First-principles data

r²SCAN+rVV10 predicts that the ligand transfer F* + SiCl(CH3)3 → Cl* + SiF(CH3)3, which hands Cl to a top Zn atom (originally bonded to 4 F and 1 O) on fluorinated hexagonal wurtzite (P6_3mc) ZnO(10-10) with 11.9 F/nm² (1.34 nm² cell) (remark: the surface is metastable, as it has a lower form) has a Bader charge of the reacting F atom at the transition state of -0.84 e, a Bader charge of the reacting Si atom at the transition state of 2.92 e and a Bader charge of the reacting Cl atom at the transition state of -0.65 e.